Computed values

Q: What does PBE give for AgCo2Ni (Pmm2, orthorhombic) (using the RhCo2Ni cell parameters)?
A: The density of states within about 0.2 eV of the Fermi level is 1.118 states/eV per atom, the mean Fermi velocity is 2.442 10⁵ m/s, the spin polarisation near the Fermi level is -69.79 % and the largest spin moment on one atom is 1.742 μB.

Task: estimate the PBEsol result for MnCo (P-6m2, hexagonal).
Answer: density of states within about 0.2 eV of the Fermi level 1.299 states/eV per atom and mean Fermi velocity 3.180 10⁵ m/s

Task: estimate the PBEsol result for ScIrSi3 (I4mm, tetragonal).
Answer: density of states within about 0.2 eV of the Fermi level 0.322 states/eV per atom

Task: estimate the r²SCAN result for Cu.
Answer: density of states within about 0.2 eV of the Fermi level 0.284 states/eV per atom and mean Fermi velocity 11.64 10⁵ m/s

Q: What does PBEsol give for PtZn3Se3Te (P4/mmm, tetragonal) (remark: doubtful)?
A: The density of states within about 0.2 eV of the Fermi level is 0.266 states/eV per atom.

Task: estimate the PBE result for B2 ScAg (Pm-3m).
Answer: density of states within about 0.2 eV of the Fermi level 0.841 states/eV per atom and mean Fermi velocity 4.415 10⁵ m/s

Task: estimate the PBE+SOC result for SnHgSeTe (Pmm2, orthorhombic).
Answer: density of states within about 0.2 eV of the Fermi level 0.175 states/eV per atom and mean Fermi velocity 6.261 10⁵ m/s

Task: estimate the r²SCAN result for MgHg2ZnO4 (Pmmm, orthorhombic) (P = 4 GPa).
Answer: density of states within about 0.2 eV of the Fermi level 0.121 states/eV per atom

Q: What does LAK give for MgZn3P2S (P4/mmm, tetragonal)?
A: The density of states within about 0.2 eV of the Fermi level is 0.293 states/eV per atom.

Task: estimate the SCAN result for NaTiNBr (R3m, rhombohedral) (under biaxial strain of -1.5% in the (0001) plane).
Answer: density of states within about 0.2 eV of the Fermi level 0.195 states/eV per atom, mean Fermi velocity 2.464 10⁵ m/s, spin polarisation near the Fermi level 76.50 % and largest spin moment on one atom 0.828 μB

Task: estimate the LDA result for Fe3CoS2Se2 (Pm) (-3% uniaxial strain along [100], other dimensions held).
Answer: density of states within about 0.2 eV of the Fermi level 0.756 states/eV per atom

Q: What does revTPSS give for Ti2ZrVSi4 (Pmmm, orthorhombic)?
A: The density of states within about 0.2 eV of the Fermi level is 0.565 states/eV per atom.

Task: estimate the PBEsol result for TaNbCN (R3m) (+2% biaxial strain in the (10-10) plane, other dimensions held).
Answer: density of states within about 0.2 eV of the Fermi level 0.297 states/eV per atom, mean Fermi velocity 7.649 10⁵ m/s, energy relative to the unstrained cell 19.05 meV/atom and mean in-plane stress, positive in tension 13.59 GPa

Task: estimate the PBEsol result for RuCuAl4 (P4/mmm, tetragonal) (sheared by +6.75% between the [100] and [001] axes).
Answer: density of states within about 0.2 eV of the Fermi level 0.343 states/eV per atom, energy relative to the unstrained cell 10.58 meV/atom and shear stress 3.160 GPa

Task: estimate the WC result for TiTaSi2 (R-3m, rhombohedral).
Answer: density of states within about 0.2 eV of the Fermi level 0.626 states/eV per atom and mean Fermi velocity 3.939 10⁵ m/s

Task: estimate the PBE result for rock-salt LaAs (Fm-3m) (+1% uniaxial strain along [111]) (remark: doubtful).
Answer: density of states within about 0.2 eV of the Fermi level 0.089 states/eV per atom

Task: estimate the r2SCAN+rVV10 result for CdSiBi2 (P3m1, trigonal).
Answer: density of states within about 0.2 eV of the Fermi level 0.423 states/eV per atom and mean Fermi velocity 4.295 10⁵ m/s

Task: estimate the vdW-DF-cx result for theta-CuGa2 (under biaxial strain of -2.25% in the (001) plane).
Answer: density of states within about 0.2 eV of the Fermi level 0.258 states/eV per atom, mean Fermi velocity 11.20 10⁵ m/s and mean in-plane stress, positive in tension -3.768 GPa

Q: What does PBEsol give for CaZrP2 (R-3m, rhombohedral)?
A: The density of states within about 0.2 eV of the Fermi level is 0.160 states/eV per atom and the mean Fermi velocity is 5.780 10⁵ m/s.

Task: estimate the PBE+D3(BJ) result for SbTe (Fm-3m, cubic) (NaCl-type starting structure).
Answer: density of states within about 0.2 eV of the Fermi level 0.657 states/eV per atom and energy relative to the P-3m1 structure 105.3 meV/atom

Q: What does MS2 give for TaV2MoO6 (R3, rhombohedral) (remark: doubtful)?
A: The density of states within about 0.2 eV of the Fermi level is 0.353 states/eV per atom, the spin polarisation near the Fermi level is 94.75 % and the largest spin moment on one atom is 1.762 μB.

Q: What does r²SCAN give for ScGe2InTe5 (P3m1, trigonal) (remark: doubtful)?
A: The density of states within about 0.2 eV of the Fermi level is 0.109 states/eV per atom.

Task: estimate the r2SCAN+rVV10 result for Ni3Cu3Sn2 (Pmm2, orthorhombic) (sheared by +4.5% between the [010] and [001] axes).
Answer: density of states within about 0.2 eV of the Fermi level 0.512 states/eV per atom

Q: What does PBEsol give for ScCu2PS2 (I4/mmm, tetragonal) ([100] axis strained by -3%, remaining dimensions unchanged)?
A: The density of states within about 0.2 eV of the Fermi level is 0.692 states/eV per atom and the energy relative to the unstrained cell is 8.148 meV/atom.